First-principles data

With r2SCAN+rVV10, we obtain for Ti at the Bi position (Ti_Bi) in rhombohedral Bi2Te3 a titanium Bader net charge at a total defect charge of +1 of 1.56 e and a titanium Bader net charge at a total defect charge of 0 of 1.46 e.